First-principles data

PBEsol ΔSCF on HSE06 geometries gives an O atom (bonded to 2 Si at 1.64 to 1.66 Å with an angle of 134°; 2.7 Å from the defect's centre; 3.1 Å into the amorphous SiO2 from the interface) at an O vacancy (charge 0; 5.3 Å into the amorphous SiO2 from the interface) in a stack of SiO2 on Si(001) (remark: atoms' shifts narrowly missed their lab check; one small model of the interface) an O 1s core-level shift (CLS) referenced to the same atom in the defect-free cell of -0.30 eV, an O 1s core-level shift in the initial-state approximation, with respect to the same atom in the absence of the defect of -0.12 eV and an O 1s chemical shift due to final-state effects, relative to the same atom in the defect-free system of -0.18 eV.
DD-PBE0 on HSE06 geometries gives Ir_{Si} in alpha-quartz silicon dioxide (space group P3_221, No. 154) (charge 0, spin 3/2, about C1 symmetry, nucleus: O with 1 Si at 1.61 Å and 1 Ir at 1.84 Å, part of the defect, 1.84 Å from the atom with the most spin) a ¹⁷O hyperfine coupling (A_xx + A_yy + A_zz)/3 of -8.11 MHz, an electron–nuclear dipolar coupling constant T for ¹⁷O (A∥ = A_iso + 2T) of 6.89 MHz, a C_Q(¹⁷O) of -5.19 MHz and a net unpaired spin inside the atomic Voronoi polyhedron of 0.240 electrons.
r²SCAN with spin–orbit coupling predicts that hexagonal ZrNiGa (space group P-62m, No. 189) (remark: not checked against measurements; the phonons aren't converged; the lattice has imaginary phonons at 295 K in one or more functionals) has a resistivity–mean free path product for transport along a, constant-λ approximation of 224 ×10⁻¹⁶ Ω m², a c-axis ρ₀λ figure of merit in the constant-mean-free-path approximation of 9.06 ×10⁻¹⁶ Ω m² and a directionally averaged resistivity–mean free path product, constant-λ approximation of 25.1 ×10⁻¹⁶ Ω m².
r²SCAN+rVV10 predicts that a Hf atom (in Cl3Hf; bonded to 3 Cl, and to O of the surface) of the adsorbed product of the step O-H* + HfCl4 → O-HfCl3* + HCl on β-Si3N4 (0001) with surface densities of 6.0 nm⁻² for OH and 6.0 nm⁻² for NH (areal coverage of 0.67 per square nanometer) (remark: the surface is metastable, as it has a lower form; the product may have lower forms) has a shortest Hf–Cl bond of 2.31 Å, a largest bond length d(Hf–Cl) of 2.33 Å, a Hf(adsorbate)-O(surface) bond distance of 1.89 Å and a height relative to the topmost heavy atom of the surface before adsorption of 1.9 Å.
r²SCAN gives an In atom (neighbours O at 2.09, 2.14, 2.23, 2.28 and 2.29 Å; H at 2.02 Å; nearest metal Zn at 3.14 Å; 2.02 Å from the defect) at an O vacancy holding one H (charge +1; as H on metal; the missing O was bonded to 3 In and 1 Ga; nearest metals In at 2.2 Å, In at 2.2 Å, In at 2.3 Å, Ga at 2.4 Å and In at 3.1 Å) in amorphous In-Ga-Zn oxide (In:Ga:Zn = 4:1:1) (remark: not checked against measurements; a learned potential made the glass; without the cell's charged background, about 0.2 eV higher per unit of positive charge; with the core hole its sign may differ) an In 1s binding energy shift without final-state effects, relative to the In average in the defect-free film of 0.33 eV and an initial-state indium 1s core-electron binding energy minus that of the same atom without the defect of 0.39 eV.
HSE06 (partly with r²SCAN force constants) + T-matrix and Boltzmann transport gives F_{As} in cubic boron arsenide (+1 charge state, 1 unpaired spin, F displaced from the lattice site on relaxation, without phonon-carrier scattering) (remark: the same calculation in r2SCAN missed its lab check on dopants that give free carriers; leaves out scattering by the defect's spin or reorientation; from a small supercell, whose images affect the defect strongly) a lattice thermal conductivity κ_L (300 K, 1e17 defects/cm³) of 1560 W/mK, a κ_ph (T = 300 K, n_def = 1 × 10¹⁸ cm⁻³) of 1140 W/mK, a lattice heat conductivity for 1 × 10¹⁹ defects per cubic centimeter at 300 K of 371 W/mK and a κ_L at 300 K with 1 × 10²⁰ defects/cm³ of 92.8 W/mK.
r²SCAN+rVV10 predicts that one HCl molecule on free-standing nanoporous graphene (one C6 ring removed, 6 pore-edge C atoms replaced by O) (in the physisorbed state) has a Cl-H bond length in the molecule of 1.280 Å, a displacement of the most displaced sheet atom of 0.02 Å and a total magnetic moment of 0.00 μB.
a collision-limit estimate on ωB97M-V//PBE0-D3(BJ) gives the gas-phase reaction Sr(OMe)2 → Sr(OMe) + OMe (remark: not checked against measurements) an upper-bound log10 k(p→∞) at 200 °C, with k in s⁻¹ of -25.2, an upper-bound log10 k(p→∞) at 300 °C, with k in s⁻¹ of -17.9 and an upper-bound log10 k(p→∞) at 400 °C, with k in s⁻¹ of -12.7.
a collision-limit estimate on ωB97M-V//PBE0-D3(BJ) gives the gas-phase reaction ReEt(CO)5 → ReEt(CO)4 + CO (remark: not checked against measurements) an upper-bound log10 k(p→∞) at 200 °C, with k in s⁻¹ of 4.8, an upper-bound log10 k(p→∞) at 300 °C, with k in s⁻¹ of 7.0 and an upper-bound log10 k(p→∞) at 400 °C, with k in s⁻¹ of 8.5.
PBE0-D3(BJ)//ωB97X-D3(BJ) predicts that the gas-phase reaction e + RhF2(OH) → RhF(OH) + F⁺ + 2e (remark: not checked against measurements) has a thermochemical threshold E_th(0 K) of 20.39 eV.
HSE06 gives interstitial N in a stack of amorphous SiO2 between TiN(001) electrodes with 1.7 more O per nm² (2.0 Å from the electrode's outer plane at interface 1, 8.6×10¹³ per cm²) (remark: one site in one model; another form of the defect shifts it differently; only its sign was checked against measurements) a change in n-type Schottky barrier height, ΔSBH_n (positive with rising EWF) of 0.26 eV.
r²SCAN + transition-state theory with a kT/h prefactor gives O-vacancy defect near the interface of an amorphous SiO2 film on amorphous InGaZnO4 (model #2) (3.2 Å into the amorphous InGaZnO4 from interface 1, total charge +2, reaction: H in the O vacancy + H on a nearby anion → the vacancy + H2) (remark: one path at one site in one model; not checked against measurements) a log10(k_f/s⁻¹) with zero-point energy correction at 125 °C of -10.6 and a log10(k_f/s⁻¹) with zero-point energy correction at 400 °C of -0.8.
CCSD(T)//ωB97X-D3(BJ) gives the ligand-exchange pathway from SiH(CH3)3 + SiH2Cl2 to SiHCl(CH3)2 + SiH2ClCH3 in the gas phase (remark: not checked against measurements) a H(TS) − H(separated reactants) at 298 K on the singlet (S = 0) surface of 235.4 kJ mol⁻¹.
r²SCAN ΔSCF predicts that a Ga atom (neighbours O at 1.83, 1.84 and 1.84 Å; H at 1.65 Å; nearest metal Zn at 2.88 Å; 1.65 Å from the defect) at an O vacancy holding one H (charge -1; as H on metal; the missing O was bonded to 1 Ga and 2 Zn; nearest metals Ga at 1.9 Å, Zn at 2.0 Å, Zn at 2.5 Å, Zn at 3.5 Å and Zn at 3.6 Å) in amorphous In-Ga-Zn-O (In:Ga:Zn = 1:1:4) (remark: not checked against measurements; a learned potential made the glass; metals trap two of the electrons, and in HSE06 such forms are almost never as stable as charge +1; includes a lasting rearrangement of the glass; without the cell's charged background, about 0.2 eV higher per unit of positive charge) has a Ga 2p core-level binding energy shift relative to the Ga average in the defect-free film of 0.16 eV.
binary-encounter-Bethe (BEB) theory on Hartree-Fock orbitals with an ωB97M-V threshold gives gaseous HfOF2 (name: difluorooxohafnium) (remark: not checked against measurements; Hartree-Fock's electronic state may differ from DFT's) a rate coefficient for ionization by electron impact (Maxwell–Boltzmann distribution, k_BT_e = 2 eV) of 1e-16 m³/s, a rate coefficient for ionization by electron impact (Maxwell–Boltzmann distribution, k_BT_e = 3 eV) of 9.6e-16 m³/s, a rate coefficient for ionization by electron impact (Maxwell–Boltzmann distribution, k_BT_e = 5 eV) of 7e-15 m³/s and a rate coefficient for ionization by electron impact (Maxwell–Boltzmann distribution, k_BT_e = 10 eV) of 4e-14 m³/s.
rev-vdW-DF2//r²SCAN+rVV10 gives the reaction SiH2(g) + H* → SiH3* (insertion in a surface bond) at a surface Ge atom on H-covered Ge(111) (1.25 nm² cell) (remark: not checked against measurements; a structure isn't fully relaxed) a reaction energy ΔE, separated reactants → product of -2.88 eV.
r²SCAN predicts that an O atom (neighbours Zn at 1.97 Å (which has 3 O), Zn at 2.04 Å (4 O), In at 2.20 Å (6 O), In at 2.25 Å (6 O); 3.54 Å from the defect) at an O vacancy holding one H (charge 0; as H on metal; the missing O was bonded to 1 In, 1 Ga and 1 Zn; nearest metals In at 1.8 Å, Zn at 2.0 Å, Ga at 2.3 Å, In at 3.7 Å and Zn at 4.1 Å) in low-density amorphous InGaZnO4 (4.75 g/cm³) (remark: not checked against measurements; a learned potential made the glass; this form is never the stable one in HSE06) has a ¹⁷O isotropic hyperfine coupling constant of -19.1 MHz, a ¹⁷O hyperfine tensor eigenvalue closest to zero of -14.7 MHz, an intermediate-magnitude ¹⁷O A-tensor principal component of -14.7 MHz and a largest-magnitude principal value of the ¹⁷O hyperfine tensor of -27.8 MHz.
LDA predicts that TiO2:Ta (anatase, 4 Ta in place of Ti plus 1 vacant Ti site per 12 f.u.) (space group P1, lowest-energy configuration sampled, fully relaxed at zero pressure, a ≤ b in the parent anatase frame, single domain, strain held fixed, 0 K) (remark: the same calculation in r2SCAN+rVV10 missed its lab check) has a large-signal permittivity along b over ±1 MV/cm of 50.2, a field-induced polarization at 1 MV/cm along the b axis, for the stiffer field polarity of 4.27 μC cm⁻², a dielectric energy density at 1 MV/cm applied in the less easily polarised sense of the b axis of 2.11 J/cm³, a P_ind along b at 1 MV/cm (softer field polarity) of 4.44 μC cm⁻² and a volumetric capacitive energy density at 1 MV cm⁻¹ along b, for the field sign giving the larger induced polarization of 2.21 J/cm³.
r²SCAN+rVV10 gives SiH3Cl on an initially clean TiO2(101) surface, anatase polymorph (adsorbed without dissociation, 0.86/nm²) (remark: at best metastable, as a reacted form is lower in r2SCAN+rVV10) a Bader net charge on the adsorbed molecule or its fragments of 0.04 e and a ΔE_vac on adsorption of -0.43 eV.
transition-state theory on r²SCAN+rVV10 predicts that aniline adsorbed on amorphous Si2N2O with 1.7 NH2, 3.4 OH and 3.4 NH per nm² (1.18 nm² cell, gas at 10 Pa) (remark: not checked against measurements; one patch of a glass that a learned potential made; the slab has a lower form) has a log10 θ_mol,eq (fractional, non-reactive) at 250 °C of -5.8.
GGA-PBEsol predicts that the Σ5 (310)[001] symmetric tilt grain boundary in bcc W (remark: the same calculation in r2SCAN missed its lab check) has a γ_GB of 2.286 J/m².
rev-vdW-DF2 gives Ti in place of one Si atom 3.0 Å below the Co/Si-terminated CoSi(100) surface (remark: this method missed its lab check on pure metals; the clean slab may be magnetic) a reaction energy ΔE for host + Ti(s) → Ti-substituted host + Si(s) of 0.09 eV.
PBEsol on r²SCAN geometries predicts that substitutional Al on the Ni site in amorphous Zr61Ni39 (site-averaged) (remark: the same calculation in r2SCAN missed its lab check; a learned potential made the glass; some hops differ from the host atom's; only 2 sites gave a value; sites were chosen for an easy hop of the host's atom) has a vacancy-assisted diffusion activation energy measured from the Ni self-diffusion value (difference of migration barriers, less the binding to the vacancy) of 0.04 eV.
ωB97M-V//PBE0-D3(BJ) predicts that the gas-phase reaction HfCl3(NiPr2) → HfCl3 + NiPr2 (remark: not checked against measurements) has a bond dissociation enthalpy at 298 K of 407.3 kJ mol⁻¹, a Δ_rG (298 K, 1 bar) of 349 kJ mol⁻¹, a Δ_rG (500 K, 1 bar) of 308 kJ mol⁻¹ and a Δ_rG (700 K, 1 bar) of 267 kJ mol⁻¹.